Fe3AlSi [Pm-3m]
functional: DFT-r2SCAN
magnetic moment: 1.17 μB/atom